With ωB97M-V/SMD//B3LYP-D4, we obtain for the first transition state in the aqueous cleavage of the Zr-N bond of Zr(OH)3-NHZr(OH)3 (a cluster model of the oxidised surface of a nitride of Zr) by F⁻ (3 further explicit waters, etchant at 1 mol/L, a path on which the metal first binds the new group; at this point: Zr-F forms) a Zr-N Wiberg bond order (bond to the leaving group) of 0.45, a q_IAO(central Zr) of 1.75 e, an IAO charge on the leaving N of -0.99 e and a bond order (Wiberg) of the nascent Zr–F bond of 0.10.